Simulation summary

According to PBEsol, with HSE06's band energies, Cd3BeSe4 (I-42m) (carriers: holes) has a hole mobility μh along the most favorable axis, calculated with full matrix elements of 61 cm² V⁻¹ s⁻¹, a basal-plane hole mobility (tetragonal, trigonal or hexagonal crystal) of 61 cm² V⁻¹ s⁻¹, a c-axis hole mobility (tetragonal, trigonal or hexagonal crystal) of 48 cm² V⁻¹ s⁻¹, a hole mobility weighted by the density-of-states effective mass to the power 3/2 of 28 cm² V⁻¹ s⁻¹, a momentum scattering time of holes of 25 fs and a thermopower magnitude at a hole density of 10¹⁸ cm⁻³ from the same model of 440 uV/K. According to r2SCAN+rVV10, Ag3SbSe4 (Pmn21) has a heat of formation of -0.12 eV per atom. According to DFT (r2SCAN), Cu2ZnSnTe3Se (P1) has a heat of formation of -0.32 eV per atom. According to r2SCAN+D4, ScGeTe4 (Cmc21) has a Γ_4ph/Γ_total of heat-carrying phonons at room temperature (r2SCAN, BTE) of 9.4 % and a phonon mean free path at 50% cumulative lattice thermal conductivity at room temperature (BTE, r2SCAN) of 15.9 nm. At the DFT (r2SCAN) level, Ag2FeI4 (I-42m) shows a shear modulus of 5 GPa and a Young modulus of 14 GPa. Experiment gives HfW2 (Fd-3m) a density of 17.03 g/cm³ (Cu2Mg type). At the r2SCAN+rVV10 level, cubic Laves phase HfW2 shows a density of 16.75 g cm⁻³, an energy above the lowest-energy combination of other phases of -157 meV/atom, a cohesive energy per atom of 7.98 eV per atom and a density of states at the Fermi energy of 0.36 per eV per atom. At the hybrid DFT (HSE06) level, LaMoO4 (P21/c) (non-spin-polarized) shows a calculated energy gap of 1.60 eV. According to DFT (r2SCAN), CoPd2F9 (P-3) has an average volume per atom of 12.3 Å3/atom.